First-principles data

We ran PBEsol ΔSCF on r²SCAN+rVV10 geometries on an F atom (in F4W; bonded to W; one of 3 alike) of reacted WF6 (split into F4W (on Al and O) and 2 × F (on Al)) on clean (0001)-oriented α-Al2O3 surface (surface concentration Γ = 0.73 nm⁻²) (remark: its lab check passed, but had no case like this; other products may be lower; less sure, as electrons probably drifted into a level that the hole pulls down) and found that its F 1s binding energy (referenced to the vacuum level of the adsorbate-free surface, calibrated to one measured line) is 690.48 eV.

We ran r²SCAN ΔSCF on r²SCAN+rVV10 geometries on an F atom (in FXe; bonded to Xe; accepting an H bond from O) of reacted XeF2 (split into FXe (on O) and F (on Si)) on dried amorphous SiO2, with strained, exposed Si and 1.4 free OH per nm² (coverage 0.69 per nm²) (remark: its lab check passed, but had no case like this; one small patch, and a learned potential made the glass; the surface is metastable, as it has a lower form; other products may be lower) and found that its F 1s binding energy (referenced to the vacuum level of the adsorbate-free surface, calibrated to one measured line) is 690.22 eV.

When an F atom (bonded to Ti, and to Si of the surface; one of 2 alike) of intact adsorbed TiF4 on adsorbate-free (111) surface of CoSi2 with Si/Co/Si as its top three atomic layers (surface concentration Γ = 0.91 nm⁻²) is calculated with RPBE ΔSCF on r²SCAN+rVV10 geometries (remark: its lab check passed, but had no case like this), the F 1s core-electron binding energy (CEBE) from E_F on a scale anchored to one measured line is 685.50 eV.

We ran PBEsol ΔSCF on r²SCAN+rVV10 geometries on an F atom (in CH2F; bonded to C) of reacted CH2F2 (split into CH2F (on Si) and F (on Si)) on NiSi(010) (clean surface, Pnma indexing, b = shortest axis) (surface concentration Γ = 0.89 nm⁻²) (remark: its lab check passed, but had no case like this; the thin slab distorts; the surface is metastable, as it has a lower form; other products may be lower) and found that its F 1s core-electron binding energy (CEBE) from E_F on a scale anchored to one measured line is 685.46 eV.